NiP3 [Im-3]
functional: DFT (r2SCAN)
calculated density: 4.25 g/cc
E_hull (compound itself excluded from the hull): -6 meV per atom
energy of cohesion: 4.04 eV/atom
density of states at the Fermi energy: 0.48 per eV per atom
experiment: density 4.16 g/cm³ (pycnometry)

trigonal Ga4ZrC4 [P-3m1]
functional: DFT (r2SCAN)
calculated density: 6.22 g/cc
E_hull (compound itself excluded from the hull): 348 meV per atom
energy of cohesion: 5.16 eV/atom
density of states at the Fermi energy: 0.11 per eV per atom

orthorhombic AlAuY2 [Amm2]
functional: DFT (r2SCAN)
calculated density: 6.85 g/cc
E_hull (compound itself excluded from the hull): 30 meV per atom
energy of cohesion: 4.51 eV/atom
density of states at the Fermi energy: 0.69 per eV per atom

triclinic W2CuGdO8 [P-1]
functional: r2SCAN+U
calculated density: 7.86 g/cc
E_hull (compound itself excluded from the hull): 11 meV per atom